crystal, case, functional, remark, "intrinsic activation energy of the surface step, from the adsorbed reactant [eV]", reverse barrier referenced to the products adsorbed separately [eV], saddle-point energy with respect to the gaseous reactant [eV], "change in apparent activation energy relative to the clean surface, both measured from the gas phase [eV]"
scission of surface-bound CH3OH into surface-bound CH3 and OH on Mo(110) predosed with O to 10.7 atoms/nm², simulation cell of 1.12 nm² in the surface plane, rev-vdW-DF2, this method missed its lab check on clean surfaces' barriers; the layer has a lower arrangement that the search missed, 1.34, 2.71, 0.31, 0.12